| crystal | symmetry | case | method | remark | result |
|---|---|---|---|---|---|
| beta-SiC | - | O-on-C substitution, net spin 0 μB at charge +2 and 1 μB at charge +1 | HSE06 | - | E(2+/+) - E_VBM 1.90 eV; E_CBM - E(2+/+) 0.33 eV |
| C | Fd-3m | Al on C's site next to a vacancy of C, net spin 2 μB at charge -1 and 1 μB at charge -2 | HSE06 | - | E(-/2-) - E_VBM 2.84 eV; E_CBM - E(-/2-) 2.45 eV |
| ordered Mg0.5Zn0.5Se | P-4m2 | Rh-on-Zn substitution, an ordered alloy | HSE06 | less sure for a partly filled d or f shell; the host's gap may be too narrow | E(+/0) - E_VBM 0.52 eV; E_CBM - E(+/0) 2.42 eV; E(0/-) - E_VBM 2.17 eV; E_CBM - E(0/-) 0.77 eV |
| theta-Al2O3 | - | Al monovacancy, on the Al site with 4 O neighbours at a mean 1.77 Å, net spin 3 μB at charge 0 and 2 μB at charge -1 | HSE06 | the spin is unsure | E(0/-) - E_VBM 1.18 eV; E_CBM - E(0/-) 5.40 eV |
| ordered In0.25Al0.75As | P-43m | Br-on-As substitution, an ordered alloy | HSE06 | - | E(2+/0) - E_VBM 1.50 eV; E_CBM - E(2+/0) 0.66 eV |
| Si2CN4 | Aea2 | Nb on C's site | G0W0@r²SCAN + r²SCAN relaxation energies | less sure for a partly filled d or f shell; the host's gap may be too narrow; not converged with the cell's size; not checked against measurements | E(2+/+) - E_VBM 0.74 eV |
| carbon-for-tellurium substitution paired with a neighbouring tellurium vacancy within the same tellurium sublayer of free-standing 1L 2H-MoTe2 | - | - | r²SCAN+rVV10 with spin–orbit coupling | such values missed their lab check | E(-/2-) - E_VBM 1.35 eV; E_CBM - E(-/2-) -0.31 eV; (-1/-2) charge transition level relative to the vacuum level -3.60 eV |
| Si | - | substitutional Sn dopant next to a substitutional Au dopant, in its lowest form at each charge | DD-r²SCAN | the spin is unsure | E(0/-) - E_VBM 0.77 eV; pressure coefficient of the (0/-1) charge transition level with respect to the valence band edge -2 meV/GPa; shift per unit pressure of the (0/-1) trap depth measured from the conduction band edge, EC − ET -15 meV/GPa |
| ordered AlSb0.125As0.875 | F-43m | C-on-Al substitution, an ordered alloy, on the 16e site with 3 As + 1 Sb neighbours at a mean 2.49 Å | G0W0@r²SCAN + r²SCAN relaxation energies | not converged with the cell's size; not checked against measurements | E(+/0) - E_VBM 1.37 eV |
| an extra Rh atom in amorphous Si4O5N2 | - | mean over cells' lowest sites | PBEsol on r²SCAN geometries | not checked against measurements; a learned potential made the glass | E(0/-) - E_VBM 2.01 eV |
| ordered Hf0.5Zr0.5O2 | P2_1 | K-on-Zr substitution, an ordered alloy | HSE06 | the carriers may be the host's own; a charge may not be stable; the host's gap may be too narrow | E(3+/+) - E_VBM 0.74 eV; E_CBM - E(3+/+) 5.00 eV |
| β-Si3N4 | - | Al-on-Si substitution next to an Al-on-Si substitution, in its lowest form at each charge | DD-r²SCAN | not checked against measurements | E(0/-) - E_VBM 0.80 eV; pressure coefficient of the (0/-1) charge transition level with respect to the valence band edge 17 meV/GPa; shift per unit pressure of the (0/-1) trap depth measured from the conduction band edge, EC − ET -3 meV/GPa |